First-principles data

RPBE on rescaled rev-vdW-DF2 geometries run on H substituting for one Ti atom 4.2 Å beneath the Si-terminated (021) surface of C49-TiSi₂, axes a < c < b, H sits at the side of the vacancy, whose formation is included (remark: the same calculation in rev-vdW-DF2 missed its lab check on pure metals; the real surface would probably be partly covered by its own adatoms) finished: E_sub(H_Ti), references ½ H₂ gas and solid Ti = 3.78 eV, segregation energy relative to the equivalent site 4.5 Å below the surface (negative if this site is favored) = 0.08 eV
RPBE on rescaled rev-vdW-DF2 geometries run on Mg substituting for one Ru atom at a depth of 0.3 Å in Ru(101̄1) (remark: the same calculation in rev-vdW-DF2 missed its lab check on pure metals) finished: substitution energy of Mg for Ru relative to bulk Mg and bulk Ru = -0.65 eV, segregation energy relative to the equivalent site 4.4 Å below the surface (negative if this site is favored) = -1.23 eV
RPBE on rescaled rev-vdW-DF2 geometries run on Mo/Si-terminated tetragonal MoSi₂(110) with one Si atom 4.5 Å below the surface replaced by Pt (remark: the same calculation in rev-vdW-DF2 missed its lab check on pure metals) finished: substitution energy of Pt for Si relative to bulk Pt and bulk Si = 2.19 eV
rev-vdW-DF2 run on Zn substituted for one N atom 4.3 Å below the TiN(100) surface (remark: this method missed its lab check on pure metals) finished: substitution energy E_sub, Zn on N site, μ_Zn = μ(bulk Zn), μ_N = μ(NH₃, gas) − 3/2 μ(H₂) = 6.39 eV
r²SCAN+rVV10 on rescaled rev-vdW-DF2 geometries run on N-terminated ε-TaN(101̄1) with one Ta atom 3.3 Å below the surface replaced by Zr (remark: the same calculation in rev-vdW-DF2 missed its lab check on pure metals) finished: substitution energy of Zr for Ta relative to bulk Zr and bulk Ta = -0.59 eV